crystal & symmetry & functional & remark & energy of mixing from BiSb3Se6 and BiSb3S6 in the Cm structure [meV/atom] \\
\hline
BiSb3Se2S4 & Pm, #6 & PBEsol0 & doubtful: it includes the strain energy of another functional's geometry & -6.137 \\
BiSb3Se5S & Pm, #6 & MACE-MPA-0 (machine-learned potential) & doubtful: it includes the strain energy of another functional's geometry & 2.956 \\